DFT results

Formula  Symmetry  Method  Remark  Hole mass (harmonic mean over directions) [m_e]
Mg<sub>6</sub>PAs<sub>3</sub>  R-3m  LDA  -  0.473
monoclinic SnK<sub>2</sub>Cl<sub>6</sub>  -  GGA-PBEsol  doubtful  2.753